{"formula": "VAl", "sg": "P-6m2", "case": "+1.5% biaxial strain in the (0001) plane", "xc": "PBEsol", "ε_zz (z normal to the (0001) plane) [%]": -0.634}
{"formula": "ordered W0.5Mo0.5Te2", "sg": "P-3m1", "case": "(0001) plane strained biaxially by +1.6%", "xc": "rev-vdW-DF2", "ε_zz (z normal to the (0001) plane) [%]": -0.815}